## AlCrO3 (No. 155)
r²SCAN results
shear modulus G: 147 GPa
modulus of elasticity in tension: 369 GPa

## RbPaO3 (Pm-3m)
r2SCAN+rVV10 results
shear modulus G: 72 GPa
modulus of elasticity in tension: 186 GPa

## pseudobrookite-type iron dititanate
r2SCAN+U results
shear modulus G: 66 GPa
modulus of elasticity in tension: 177 GPa

## Ge3SiO (No. 143)
r²SCAN results
shear modulus G: 52 GPa
modulus of elasticity in tension: 124 GPa